DFT results

Within r2SCAN meta-GGA, Mg2ZnMoN4 (I-42m) (remark: signs depend on the cell's orientation) is found to have a second-order NLO tensor element d14 of -11.4 pm/V.